Simulation summary

HSE06 run on 2H-aluminum nitride, ruthenium substitutional on aluminum (Ru_Al), charge 0, spin 1/2, about C1 symmetry, nucleus: Al with 4 N at 1.86 to 1.89 Å, 3.21 Å from the atom with the most spin finished: quadrupole coupling eQVzz/h of ²⁷Al = -2.10 MHz, field-gradient asymmetry η = 0.28, net spin on the atom (in its Voronoi cell) = 0.014 electrons, net s spin on the atom (in its PAW sphere) = 0.003 electrons, net p spin on the atom (in its PAW sphere) = 0.003 electrons, net d spin on the atom (in its PAW sphere) = 0.003 electrons
PBEsol on HSE06 geometries run on alpha-alumina, sodium substitutional on aluminum (Na_Al), charge +1, spin 3/2, about C3 symmetry, nucleus: Al with 6 O at 1.85 to 1.97 Å, 2.92 Å from the atom with the most spin, mean of 3 alike (remark: the ground state is unsure) finished: quadrupole coupling eQVzz/h of ²⁷Al = 1.16 MHz, net spin on the atom (in its Voronoi cell) = -0.002 electrons